Computed values

Task: estimate the r2SCAN result for a Ga atom (neighbours O at 1.85, 1.89 and 1.94 Å; H at 1.58 Å; nearest metal In at 3.22 Å; 1.58 Å from the defect) at an O vacancy holding one H (charge +1; as H on metal; the missing O was bonded to 1 In and 2 Ga; nearest metals Ga at 1.9 Å, Ga at 2.5 Å, In at 2.6 Å, In at 2.9 Å and Ga at 3.6 Å) in amorphous In-Ga-O with In:Ga = 2:1 (remark: such values missed their lab check; a learned potential made the glass).
Answer: ⁷¹Ga quadrupole coupling C_Q (eQV_zz/h) -24.6 MHz and η (EFG) 0.83

Task: estimate the r²SCAN+rVV10 result for BaZrO₃ perovskite (2 Na_Ba + 1 O vacancy per 8 f.u.) (most stable arrangement identified, unstressed, Pmm2 (No. 25)) (remark: not checked against measurements).
Answer: maximum deviation of oxygen from its ideal crystallographic position 0.34 angstrom

Q: What does DD-PBE0 on HSE06 geometries give for a S-on-O substitution in ZnO (zinc monoxide) (charge +1, spin 1/2, about C1 symmetry, nucleus: S with 4 Zn at 2.26 to 2.28 Å, part of the defect and with the most spin) (remark: this charge is never the stable one; not fully relaxed; probably depends on the cell's size; sensitive to the k-mesh; the isotropic part lacks core polarization)?
A: The isotropic ³³S hyperfine constant is 3.42 MHz and the b(³³S) [A∥ = a + 2b] is 30.2 MHz.

Q: What does harmonic transition-state theory on optB88-vdW//rev-vdW-DF2 give for the reaction CH3CH2OH* → CH2CH2OH* + H* on Ru(0001) precovered with 9.8 O per nm² (1.02 nm² cell) (remark: the same calculation in rev-vdW-DF2 missed its lab check on clean surfaces' barriers; any barrier to entering the layer is left out)?
A: The log10(reaction probability per collision from the gas) at 300 °C, site blocking by the layer ignored is -3.1.

Q: What does r²SCAN+rVV10//rev-vdW-DF2 give for CH₃C(CH₂)CH₃ on η2-CuAl(001), Al/Cu termination, axes chosen so that b < c < a (remark: the same calculation in rev-vdW-DF2 missed its lab check on binding energies)?
A: The free energy of adsorption with harmonic vibrational contributions at 200 °C and 10 Pa is 0.21 eV, the free energy of adsorption with harmonic vibrational contributions at 300 °C and 10 Pa is 0.49 eV and the free energy of adsorption with harmonic vibrational contributions at 400 °C and 10 Pa is 0.76 eV.

Q: What does RPBE-D3//r²SCAN+rVV10 give for ZnEt2 adsorbed on GaAs(110), with one OH on each top Ga and one H on each top As (molecular adsorption, coverage 0.74 nm⁻²) (remark: not checked against measurements; the surface is metastable, as it has a lower form)?
A: The E_ad (negative values indicate attraction to the surface) is -0.75 eV.

Task: estimate the r²SCAN with HSE06 band edges result for interstitial Ta in ScAl7N8 (space group Cm) (an ordered alloy) (remark: a lower state may be missing; spin-orbit coupling matters here, and is left out; less sure for a partly filled d or f shell; a charge may not be stable; the host's gap may be too narrow).
Answer: trap level E_t − E_v (−/2−) 5.21 eV and trap depth E_c − E_t (−/2−) 0.13 eV

Task: estimate the HSE06 ΔSCF on r²SCAN+rVV10 geometries result for an F atom (bonded to W; F-W 1.80 Å; one of 3 alike) of intact adsorbed WF6 on AlN (0001) face with adsorbed fluorine (F/top-layer Al atomic ratio = 0.75) (surface coverage 1.00 nm⁻²) (remark: not checked against measurements; the slab has an unscreened polarization field; a bond of the surface opens; less sure, as electrons probably drifted into a level that the hole pulls down).
Answer: ΔBE(F 1s) vs. F bonded to W in WF₆(g) -0.10 eV

Q: What does r2SCAN give for an O atom (bonded to 4 In; 2.99 Å from the defect) at an O vacancy holding two H (charge 0; as two H on metals; the missing O was bonded to 3 In; nearest metals In at 2.0 Å, In at 2.3 Å, In at 2.5 Å, Zn at 2.9 Å and In at 3.4 Å) in amorphous In-Zn-O with In:Zn = 5:1 (remark: such values missed their lab check; a learned potential made the glass)?
A: The ¹⁷O C_Q is 1.79 MHz and the η (EFG) is 0.31.

Q: What does RPBE give for Si dangling-bond defect of the Si_2O≡Si type near the interface of HfSiO₄ on Si(001) (0.7 Å into the Si from interface 1, the upper (001) face of Si against HfSiO4, total charge 0, reaction: Si• + H2O → Si-OH + H) (remark: one path at one site in one model; the start was held apart, and is no minimum; the released atom ends up bonded, not free; more than one step, with one saddle converged; the path dips below its start; not checked against measurements)?
A: The forward reaction barrier is 0.34 eV.

Task: estimate the r²SCAN-D4//ωB97X-D3(BJ) result for the gas-phase ion-pair formation e⁻ + Ti(NMe2)2 → Ti(NMe2)⁻ + NMe2⁺ (rearranged) + e⁻ (remark: not checked against measurements).
Answer: thermodynamic threshold (T = 0 K) 8.99 eV

Q: What does PBEsol give for polar orthorhombic (Pca21) Hf0.5Zr0.5O2 with Ti on 12.5% of the cation sites ((111) film at +2% biaxial strain, one quasi-random Hf14Zr14Ti4O64 cell, uniform polarization reversal through the tetragonal structure) (remark: the same calculation in r2SCAN+rVV10 missed its lab check; real films switch at far lower fields)?
A: The ideal coercive field from the steepest point of the switching energy profile, forward is 8.7 MV/cm and the intrinsic coercive field from max. dE/dP along the path, backward switching is 8.8 MV/cm.

Task: estimate the r²SCAN ΔSCF on HSE06 geometries result for an O atom (bonded to 2 Si at 1.62 Å with an angle of 124°; 3.3 Å from the defect's centre; 5.0 Å into the amorphous SiO2 from the other interface) at an O vacancy (charge 0; 5.2 Å into the amorphous SiO2 from the interface) in a stack of SiO₂ film on the Si(001) substrate in model 2 (remark: atoms' shifts narrowly missed their lab check; one small model of the interface).
Answer: O 1s core-level shift (CLS) referenced to the same atom in the defect-free cell 0.06 eV

Q: What does rev-vdW-DF2 give for an ordered monolayer of the phosphonic acid C6H6F9O3P (R-PO(OH)2 → RPO3H* + ½ H2, R = 1H,1H,2H,2H-perfluorohexyl) on clean Au(111) (molecular coverage 3.43 nm⁻², 1 per periodic cell) (remark: this kind of calculation missed its lab check; such tilts were far too large; without the herringbone reconstruction)?
A: The chain tilt angle from the surface normal is 41 °.

Task: estimate the B3LYP-D4/C-PCM with no outer waters result for TeO(C₆H₅O₇)(OH)₃²⁻ (aq) (octahedral, singlet, ligand bound by 1 alcohol O and 1 carboxyl O, protonated at carboxyl O; ligand, in any protonation state: citrate).
Answer: internuclear distance between the most positively charged H and the O bonded to it 0.975 angstrom, vibrational ZPE 423.9 kJ mol⁻¹ and coordination number of the Te center 6

Task: estimate the DD-r²SCAN result for migration of the In interstitial in AlAs (aluminium arsenide) (path: the lowest for long-range travel, charge +1) (remark: a rival form or path lies close; not checked against measurements).
Answer: pressure derivative of the migration barrier, dE_m/dP -0.6 Å³, dE_m/dε for in-plane biaxial strain, (001) plane (ε > 0 in tension, min. over orientations) -8 meV/%, dE_m/dε for in-plane biaxial strain, (001) plane (ε > 0 in tension, max. over orientations) 25 meV/%, min. dE_m/dε over orientations (uniaxial stress ∥ [110], tensile ε > 0) -33 meV/% and max. dE_m/dε over orientations (uniaxial stress ∥ [110], tensile ε > 0) 45 meV/%

Q: What does ωB97X-D3(BJ) give for the GeCl₄ + In(CH₃)₃ → GeCl₃CH₃ + In(CH₃)₂Cl TS (ligand exchange, gas phase) (singlet-state reaction)?
A: The length of the forming In–Cl bond is 2.66 angstrom and the In–Cl Mayer bond order (forming bond) is 0.31.

Task: estimate the r²SCAN on r²SCAN+rVV10 geometries result for an N atom (in C8H25HfN4; bonded to H, 2 C and Hf; donating an H bond to O) of reacted Hf(NMe2)4 (turned into C8H25HfN4 (with H from the slab, on In and O)) on hydroxylated bixbyite In₂O₃(111) surface with 3.4 bridging OH groups per nm² (surface coverage 0.56 nm⁻²) (remark: other products may be lower).
Answer: N Bader charge (ground state) -1.25 e, atoms-in-molecules (AIM) charge on N with the core vacancy present and its charge counted -1.23 e and ΔN_Bader of the adsorbate (core-hole state minus ground state, overestimates charge transfer) 0.16

Task: estimate the B3LYP-D4/C-PCM result for the second intermediate formed when OH⁻ cleaves the Si-Si bond of Si(SiH₃)F₂-SiH₃ (cluster model of silicon) in water (2 further explicit waters, etchant at 1 mol/L, associative path; at this point: with the bond broken and a new group on the center).
Answer: internuclear distance of the scissile Si–Si bond to the leaving group 4.102 angstrom, interatomic distance between Si and O in the new bond 1.616 angstrom and angle subtended at the central atom by the added group and the leaving group 46 °

Task: estimate the rev-vdW-DF2 result for the band of the C-C stretch of CH3 bonded to C (one mode per cell) at the reacting site before the step Et* → CH2=CH2* + H* (earlier: Et is adsorbed alone) on clean Mo(110) (cell covering 1.1 square nanometres).
Answer: mean bond distance of the stretching bonds 1.522 angstrom

Q: What does r²SCAN molecular dynamics give for one impact of a neutral 25 eV Ar atom on F- and NH-bearing β-Si₃N₄(0001) (6.0 and 6.0 per nm² respectively) (projectile launched perpendicular to the surface, aimed to miss hydrogen at height 0.7 Å by 0.15 Å and nitrogen at depth 0.2 Å by 0.52 Å, 0 K substrate, negative depths lie above the highest host atom) (remark: one trajectory, not a mean)?
A: The kinetic energy (KE) of the bombarding particle after 40.6 fs is 2.48 eV, the kinetic energy (KE) of the bombarding particle after 74 fs is 0.58 eV, the kinetic energy (KE) of the bombarding particle after 102.5 fs is 1.40 eV, the kinetic energy (KE) of the bombarding particle after 123.4 fs is 2.01 eV, the kinetic energy (KE) of the bombarding particle after 161 fs is 2.45 eV and the kinetic energy (KE) of the bombarding particle after 178.7 fs is 2.49 eV.

Task: estimate the HSE06 on r²SCAN geometries result for a Zn atom (bonded to 4 O; 3.34 Å from the defect) at an O vacancy with one H 3.6 Å away (charge -1; as H on metal; the missing O was bonded to 1 In, 2 Ga and 1 Zn; the metals nearest to the vacant site are Ga at 1.3 Å, In at 1.7 Å, Zn at 2.7 Å, Ga at 3.1 Å and Zn at 3.3 Å) in amorphous 2:1:3 indium-gallium-zinc oxide (remark: such values missed their lab check; a learned potential made the glass; metals trap two of the electrons, and in HSE06 such forms are almost never as stable as charge +1).
Answer: ⁶⁷Zn NQCC (C_Q) 16.7 MHz

Q: What does PBEsol + Landauer transport give for Zn occupying the Ni sublattice at the Σ9 (221)[1-10] symmetric tilt boundary of CsCl-structured NiAl (GB solute coverage = 4.06 atoms nm⁻²) (remark: the same calculation in r2SCAN missed its lab check on pure metals' clean boundaries; a lower structure may exist; may not be converged)?
A: The change in specific resistance relative to the clean grain boundary is -0.090 fΩ m², the Sharvin-corrected specific resistance is 0.968 fΩ m², the mean electron reflectivity is 50.7 % and the areal Landauer conductance is 0.5236 ×10¹⁵ S/m².

Task: estimate the PBEsol result for the band of the bend of OH bonded to Hf and Si (one mode per cell) at the reacting site after the step Hf-O-H* + ZnEt2 → Hf-O-ZnEt* + C2H6 (earlier: HfCl4 binds at O-H and loses Cl as HCl, then H2O replaces the grafted group's Cl with OH, releasing HCl (three times)) on α-cristobalite SiO2(101) with 4.9 single silanols per nm² (1.6 nm² cell) (remark: not checked against measurements; another conformer than in r2SCAN+rVV10; the product may have lower forms).
Answer: out-of-plane IR intensity per cell 2.7 km/mol

Task: estimate the LAK ΔSCF on r²SCAN geometries result for a Ga atom (with a share of the trapped electrons; neighbours O at 1.90, 1.92 and 1.94 Å; nearest metal Zn at 2.35 Å; 1.39 Å from the defect) at an O vacancy with one H 4.1 Å away (charge -1; as H on metal; the missing O was bonded to 2 Ga and 1 Zn; the metals nearest to the vacant site are Zn at 1.3 Å, Ga at 1.4 Å, Ga at 2.5 Å, Ga at 3.3 Å and Ga at 3.7 Å) in amorphous Ga-Zn-O with Ga:Zn = 2:1 (remark: not checked against measurements; a learned potential made the glass; metals trap two of the electrons; includes a lasting rearrangement of the glass; without the cell's charged background, about 0.2 eV higher per unit of positive charge).
Answer: Ga 2p core-level binding energy shift relative to the Ga average in the defect-free film -1.04 eV

Q: What does LAK on r²SCAN geometries give for GaAlAs2 (P-4m2) with C on 1.56% of the As sites (3.4×10²⁰ cm⁻³) (ordered alloy, periodic array of neutral dopants, at the undoped r2SCAN lattice, no spin-orbit coupling) (remark: the same calculation in HSE06 missed its lab check)?
A: The calculated doping-induced change in the separation of the host-like conduction and valence band edges is -0.025 eV.

Task: estimate the harmonic transition-state theory on rev-vdW-DF2 result for the reaction Rh(EtCp)(cod)* → Rh(cyclo[CH2CH2CHCHCH2CHCHCH])(EtCp)* + H* on Rh(111) precovered with 5.7 NH per nm² (1.57 nm² cell, cod: 1,5-cyclooctadiene) (remark: this method missed its lab check on clean surfaces' barriers; any barrier to entering the layer is left out; may be too fast, as any rise to the separated fragments isn't counted).
Answer: log10(reaction probability per collision from the gas) at 300 °C, site blocking by the layer ignored -5.2

Task: estimate the r²SCAN+rVV10 result for the reaction B-N + CH3OH → B-OCH3 + H-N of one molecule with one B-N bond in amorphous Si₂₈B₂₄N₅₄C₈H₁₀ cell representing SiBCN with 8 at.% H (minimum encountered when sampling such bonds) (remark: barely checked against measurements; the glass is a bond-switching model; this glass's gap and easiest reactions may be those of defects; probably about 0.2 eV too low, to judge by coupled cluster on molecules; the molecule may have easier ways to react; the attacked bond doesn't fully break).
Answer: transition-state energy relative to the gas-phase molecule and pristine glass -0.73 eV

Task: estimate the r²SCAN on r²SCAN+rVV10 geometries result for a surface O atom (bonded to 3 Hf, and to Ta of the adsorbate; 1.0 Å below the adsorbate-free surface's top heavy atom; one of 2 alike) beside reacted TaF5 (split into F4Ta (on Hf and O) and F (on Hf)) on bare m-HfO₂(-111) surface (surface coverage 0.76 nm⁻²) (remark: other products may be lower).
Answer: O Bader charge (ground state) -1.34 e, atoms-in-molecules (AIM) charge on O with the core vacancy present and its charge counted -0.82 e and highest minus lowest initial-state O 1s core-level shift (CLS) among like atoms 0.12 eV

Q: What does r2SCAN give for Nb migration by the vacancy mechanism in TiB2 (space group P6/mmm) (on Ti's site, paired with a vacancy of Ti) (remark: not checked against measurements; may not be converged with the cell's size)?
A: The E_b(solute–vacancy), with E_b > 0 for attraction is 0.28 eV.

Q: What does r2SCAN give for F-doped amorphous In-Ga-O (one F_O, In:Ga = 1:5) (site: O, original coordination: 2 Ga (1.84, 1.87 Å) + 1 In (2.09 Å), Fermi level: CBM, reference states: ½F₂ and ½O₂) (remark: a learned potential made the glass; not checked against measurements; one site in one model; includes a lasting rearrangement of the glass)?
A: The ΔE_f (charge +1) is -1.06 eV.

Task: estimate the HSE06 on r²SCAN geometries result for an O atom (bonded to 2 In and 1 Ga at 1.79 to 2.14 Å) in amorphous 4:1:1 indium-gallium-zinc oxide (defect-free, melt-quenched sample 7) (remark: such values missed their lab check; a learned potential made the glass).
Answer: ¹⁷O C_Q 5.65 MHz